{"compound": "Rb2SrSnTe4", "space_group": "I-42m", "method": "LDA", "remark": "doubtful: it includes the strain energy of another functional's geometry", "formation energy [eV per atom]": -0.90}
{"compound": "V2BiLuO8", "space_group": "I-4m2", "method": "vdW-DF2", "remark": "doubtful: it includes the strain energy of another functional's geometry", "formation energy [eV per atom]": -2.84}